Calculated properties

Within PBEsol, La2AgPb in Fm-3m (remark: doubtful: the average over energy may be far from the value at the Fermi level itself, and can even change the other way) is found to have a N(E) within ~0.4 eV of EF of 0.865 states/eV per atom.